DFT results

compound & symmetry & system & functional & remark & formation energy [eV] \\
\hline
Ge$_{2}$Si$_{5}$ & Imm2, No. 44 & neutral silicon antisite on the germanium site (site 3 of 4), 28-atom supercell, Si-rich conditions & MACE-MPA-0 (machine-learned potential) & - & -0.03 \\
ZnSiAsSb & R3m, No. 160 & neutral silicon antisite on the arsenic site, 28-atom supercell, elemental reference states & SevenNet-l3i5 (machine-learned potential) & - & 1.38 \\
TaWMo2P4 & Amm2 & neutral W-on-Mo antisite (site 1 of 2), 24-atom cell, from the pure elements & r2SCAN & doubtful: it includes the strain energy of another functional's geometry & 0.48 \\
α-CuInSe$_{2}$ & - & neutral copper antisite on the selenium site, 32-atom supercell, elemental reference states & PBEsol & - & 2.88 \\